First-principles data

compound	symmetry	functional	result
YInBi2	P21/m	r2SCAN+rVV10	crystal density 8.90 g/cm3; atomization energy per atom 3.57 eV atom⁻¹; density of states at the Fermi level 0.235 per eV per atom
TiNb3Te3I5	Cm, #8	r2SCAN+rVV10	crystal density 6.21 g/cm3; energy relative to the most stable decomposition products 24 meV per atom; atomization energy per atom 4.03 eV atom⁻¹
Cs4VSe4	P4_2/nmc, #137	r2SCAN meta-GGA	crystal density 4.01 g/cm3; energy relative to the most stable decomposition products -7 meV per atom; atomization energy per atom 3.25 eV atom⁻¹
NaPd3Tl4Pb	P6/mmm	r2SCAN meta-GGA	crystal density 10.29 g/cm3; energy relative to the most stable decomposition products 72 meV per atom; atomization energy per atom 2.88 eV atom⁻¹; density of states at the Fermi level 0.52 per eV per atom
SiC3	Pnnm, #58	r2SCAN+rVV10	crystal density 2.83 g/cm3; energy relative to the most stable decomposition products 283 meV per atom; atomization energy per atom 6.87 eV atom⁻¹; density of states at the Fermi level 0.06 per eV per atom
aluminum oxyfluoride (AlOF)	R3m, #160	r2SCAN+rVV10	crystal density 3.30 g/cm3; energy relative to the most stable decomposition products 241 meV per atom; atomization energy per atom 5.86 eV atom⁻¹
K2PdC2	P-3m1, #164	r2SCAN meta-GGA	crystal density 2.91 g/cm3; energy relative to the most stable decomposition products -25 meV per atom; atomization energy per atom 4.27 eV atom⁻¹
Rb2GaAlSn4	P21	r2SCAN meta-GGA	crystal density 5.03 g/cm3; energy relative to the most stable decomposition products 68 meV per atom; atomization energy per atom 2.79 eV atom⁻¹
GaRuO4	Cmmm, #65	r2SCAN meta-GGA	crystal density 6.24 g/cm3; energy relative to the most stable decomposition products 22 meV per atom; atomization energy per atom 4.87 eV atom⁻¹
MnFeNi6	Fm-3m, #225	r2SCAN meta-GGA	crystal density 8.75 g/cm3; energy relative to the most stable decomposition products -1 meV per atom; atomization energy per atom 4.64 eV atom⁻¹; density of states at the Fermi level 0.43 per eV per atom
MgSb2	Pna2_1, #33	r2SCAN+rVV10	crystal density 4.17 g/cm3; atomization energy per atom 2.65 eV atom⁻¹
CdGa2SnSb4	I-4	r2SCAN+rVV10	crystal density 5.69 g/cm3; energy relative to the most stable decomposition products 12 meV per atom; atomization energy per atom 2.87 eV atom⁻¹
Hf3Be2C4	R-3m, #166	r2SCAN meta-GGA	crystal density 10.39 g/cm3; energy relative to the most stable decomposition products 31 meV per atom; atomization energy per atom 7.16 eV atom⁻¹; density of states at the Fermi level 0.08 per eV per atom
BiAlTeO6	P-6c2, #188	r2SCAN meta-GGA	crystal density 6.78 g/cm3; atomization energy per atom 4.62 eV atom⁻¹
Hf2Ta2CN3	R-3m	r2SCAN meta-GGA	crystal density 14.24 g/cm3; atomization energy per atom 7.71 eV atom⁻¹; density of states at the Fermi level 0.29 per eV per atom
La3MgH4	P4/mmm, #123	r2SCAN meta-GGA	crystal density 4.70 g/cm3; energy relative to the most stable decomposition products 30 meV per atom; atomization energy per atom 3.41 eV atom⁻¹; density of states at the Fermi level 0.58 per eV per atom